With HSE06 on r2SCAN geometries, we obtain for a Ga atom (bonded to 5 O at 1.87 to 2.03 Å) in amorphous Ga-Zn oxide (Ga:Zn = 2:1) (defect-free, quenched sample 7) (remark: such values missed their lab check; a learned potential made the glass) a ⁷¹Ga quadrupolar coupling constant C_Q of 28.9 MHz. Calculations on a Ga atom (bonded to 4 O; 2.71 Å from the defect) at an O vacancy holding two H (charge 0; as two H on metals; the missing O was bonded to 3 Ga; nearest metals Ga at 1.7 Å, Ga at 1.9 Å, Ga at 2.1 Å, Zn at 2.9 Å and Ga at 3.0 Å) in amorphous gallium-zinc oxide (5:1 Ga:Zn) with HSE06 on r2SCAN geometries (remark: such values missed their lab check; a learned potential made the glass) yield a ⁷¹Ga quadrupolar coupling constant C_Q of -9.1 MHz. Calculations on a Ga atom (neighbours O at 1.84, 1.88 and 1.90 Å; H at 1.51 Å; nearest metal In at 2.85 Å; 1.51 Å from the defect) at an O vacancy holding one H (charge -1; as H on metal; the missing O was bonded to 1 In and 2 Ga; nearest metals Ga at 1.7 Å, Ga at 1.9 Å, In at 2.2 Å, In at 3.2 Å and Ga at 3.5 Å) in amorphous indium-gallium oxide (1:2 In:Ga) with LAK on r2SCAN geometries (remark: such values missed their lab check; a learned potential made the glass; the structure isn't a minimum in HSE06; metals trap two of the electrons, and in HSE06 such forms are almost never as stable as charge +1) yield a ⁷¹Ga quadrupolar coupling constant C_Q of -34.3 MHz and a η (EFG) of 0.24. Calculations on a Ga atom (bonded to 5 O; to 4 O without the defect; 2.48 Å from the defect) at interstitial H (charge -1; as a hydroxyl; nearest metals Ga at 2.5 Å, Ga at 2.6 Å, Ga at 2.8 Å, Ga at 3.0 Å and Ga at 3.2 Å) in amorphous In-Ga oxide (In:Ga = 1:5) with LAK on r2SCAN geometries (remark: such values missed their lab check; a learned potential made the glass; metals trap two of the electrons, and in HSE06 such forms are almost never as stable as charge +1; includes a lasting rearrangement of the glass; the sign means little, as η is near 1) yield a ⁷¹Ga quadrupolar coupling constant C_Q of -10.9 MHz. With r2SCAN, we obtain for a Ga atom (bonded to 5 O at 1.87 to 1.99 Å) in a-InGaZnO (In:Ga:Zn = 1:4:1) (defect-free, quenched sample 6) (remark: such values missed their lab check; a learned potential made the glass) a ⁷¹Ga quadrupolar coupling constant C_Q of -7.5 MHz and a η (EFG) of 0.60. Calculations on a Ga atom (bonded to 5 O; 3.36 Å from the defect) at interstitial H (charge -1; as H on metal; nearest metals In at 1.8 Å, In at 1.9 Å, Ga at 2.9 Å, Ga at 3.0 Å and Ga at 3.1 Å) in a-InGaZnO (In:Ga:Zn = 3:2:1) with HSE06 on r2SCAN geometries (remark: such values missed their lab check; a learned potential made the glass; usually not the lowest form at this charge; includes a lasting rearrangement of the glass) yield a ⁷¹Ga quadrupolar coupling constant C_Q of 5.1 MHz. Calculations on a Ga atom (bonded to 4 O; 3.71 Å from the defect) at interstitial H (charge -1; as a hydroxyl; nearest metals Ga at 2.4 Å, Zn at 2.6 Å, In at 2.8 Å, Ga at 3.0 Å and Ga at 3.1 Å) in a-InGaZnO (In:Ga:Zn = 2:3:1) with HSE06 on r2SCAN geometries (remark: such values missed their lab check; a learned potential made the glass; metals trap two of the electrons, and in HSE06 such forms are almost never as stable as charge +1; includes a lasting rearrangement of the glass) yield a ⁷¹Ga quadrupolar coupling constant C_Q of 13.9 MHz. With LAK on r2SCAN geometries, we obtain for a Ga atom (bonded to 4 O; 3.96 Å from the defect) at an O vacancy (charge 0; the missing O was bonded to 1 Ga and 2 Zn; nearest metals Ga at 1.5 Å, Zn at 1.5 Å, Zn at 2.1 Å, Ga at 3.2 Å and Zn at 3.4 Å) in amorphous gallium-zinc oxide (1:2 Ga:Zn) (remark: such values missed their lab check; a learned potential made the glass) a ⁷¹Ga quadrupolar coupling constant C_Q of -11.3 MHz. Calculations on a Ga atom (bonded to 4 O; 3.69 Å from the defect) at an O vacancy (charge 0; the missing O was bonded to 1 In, 1 Ga and 1 Zn; nearest metals Ga at 1.7 Å, In at 1.8 Å, Zn at 1.9 Å, Ga at 3.7 Å and In at 4.0 Å) in a-InGaZnO (In:Ga:Zn = 1:2:1) with LAK on r2SCAN geometries (remark: such values missed their lab check; a learned potential made the glass) yield a ⁷¹Ga quadrupolar coupling constant C_Q of 15.3 MHz. With r2SCAN, we obtain for a Ga atom (bonded to 4 O at 1.83 to 1.92 Å) in a-InGaZnO (In:Ga:Zn = 2:1:1) (defect-free, quenched sample 8) (remark: such values missed their lab check; a learned potential made the glass) a ⁷¹Ga quadrupolar coupling constant C_Q of 16.3 MHz and a η (EFG) of 0.25. Calculations on a Ga atom (bonded to 5 O; 3.74 Å from the defect) at interstitial H (charge -1; as H on metal; nearest metals Ga at 1.6 Å, Ga at 2.3 Å, Ga at 3.0 Å, Ga at 3.1 Å and Ga at 3.2 Å) in amorphous Ga2O3 with r2SCAN (remark: such values missed their lab check; a learned potential made the glass; usually not the lowest form at this charge) yield a ⁷¹Ga quadrupolar coupling constant C_Q of -15.7 MHz and a η (EFG) of 0.67. With r2SCAN, we obtain for a Ga atom (bonded to 5 O at 1.86 to 2.05 Å) in amorphous indium-gallium oxide (2:1 In:Ga) (defect-free, quenched sample 8) (remark: such values missed their lab check; a learned potential made the glass) a ⁷¹Ga quadrupolar coupling constant C_Q of -8.8 MHz and a η (EFG) of 0.60. Calculations on a Ga atom (bonded to 4 O; 3.89 Å from the defect) at an O vacancy holding one H (charge -1; as H on metal; the missing O was bonded to 3 In and 1 Zn; nearest metals In at 2.1 Å, In at 2.1 Å, In at 2.4 Å, Zn at 2.4 Å and Zn at 3.0 Å) in am-InGaZnO₄ with HSE06 on r2SCAN geometries (remark: such values missed their lab check; a learned potential made the glass; it may ionize in a larger cell; metals trap two of the electrons, and in HSE06 such forms are almost never as stable as charge +1) yield a ⁷¹Ga quadrupolar coupling constant C_Q of 11.0 MHz. Calculations on a Ga atom (bonded to 4 O; 3.81 Å from the defect) at an O vacancy holding one H (charge -1; as H on metal; the missing O was bonded to 2 Ga and 1 Zn; nearest metals Ga at 1.5 Å, Ga at 1.7 Å, Zn at 2.1 Å, Zn at 3.2 Å and Zn at 3.4 Å) in a-InGaZnO (In:Ga:Zn = 1:1:2) with r2SCAN (remark: such values missed their lab check; a learned potential made the glass; metals trap two of the electrons, and in HSE06 such forms are almost never as stable as charge +1) yield a ⁷¹Ga quadrupolar coupling constant C_Q of -8.6 MHz and a η (EFG) of 0.87. With r2SCAN, we obtain for a Ga atom (bonded to 5 O and 1 H; to 5 O without the defect; 1.85 Å from the defect) at interstitial H (charge -1; as H on metal; nearest metals Zn at 1.8 Å, Ga at 1.8 Å, Zn at 2.2 Å, Zn at 2.5 Å and Zn at 2.7 Å) in a-InGaZnO (In:Ga:Zn = 1:1:4) (remark: such values missed their lab check; a learned potential made the glass; usually not the lowest form at this charge) a ⁷¹Ga quadrupolar coupling constant C_Q of -20.0 MHz and a η (EFG) of 0.73. With r2SCAN, we obtain for a Ga atom (bonded to 4 O; 3.79 Å from the defect) at an O vacancy (charge 0; the missing O was bonded to 1 Ga and 2 Zn; nearest metals Ga at 1.5 Å, Zn at 1.6 Å, Zn at 1.8 Å, Zn at 2.9 Å and Zn at 3.8 Å) in amorphous gallium-zinc oxide (1:1 Ga:Zn) (remark: such values missed their lab check; a learned potential made the glass) a ⁷¹Ga quadrupolar coupling constant C_Q of 15.1 MHz and a η (EFG) of 0.56. With LAK on r2SCAN geometries, we obtain for a Ga atom (neighbours O at 1.78, 1.80 and 1.81 Å; nearest metal Zn at 2.87 Å; 1.88 Å from the defect) at an O vacancy (charge +2; the missing O was bonded to 2 Ga and 1 Zn; nearest metals Ga at 1.9 Å, Zn at 2.2 Å, Zn at 3.3 Å, Zn at 3.5 Å and Zn at 3.5 Å) in amorphous Ga-Zn oxide (Ga:Zn = 1:5) (remark: such values missed their lab check; a learned potential made the glass; includes a lasting rearrangement of the glass) a ⁷¹Ga quadrupolar coupling constant C_Q of 60.9 MHz and a η (EFG) of 0.13. Calculations on a Ga atom (bonded to 5 O; 3.42 Å from the defect) at an O vacancy holding two H (charge 0; as two H on metals; the missing O was bonded to 4 Zn; nearest metals Zn at 1.8 Å, Zn at 2.1 Å, Zn at 2.4 Å, Zn at 2.8 Å and Ga at 3.4 Å) in amorphous In-Ga-Zn oxide (In:Ga:Zn = 1:3:6) with r2SCAN (remark: such values missed their lab check; a learned potential made the glass) yield a ⁷¹Ga quadrupolar coupling constant C_Q of -7.9 MHz and a η (EFG) of 0.89. Calculations on a Ga atom (bonded to 5 O; 1.99 Å from the defect) at an O vacancy with one H 3.9 Å away (charge -1; as H on metal; the missing O was bonded to 1 Ga and 3 Zn; the metals nearest to the vacant site are Ga at 1.6 Å, Zn at 1.6 Å, Ga at 2.0 Å, Ga at 3.2 Å and Ga at 3.3 Å) in a-InGaZnO (In:Ga:Zn = 1:3:2) with LAK on r2SCAN geometries (remark: such values missed their lab check; a learned potential made the glass; it may ionize in a larger cell; metals trap two of the electrons, and in HSE06 such forms are almost never as stable as charge +1) yield a ⁷¹Ga quadrupolar coupling constant C_Q of -15.6 MHz.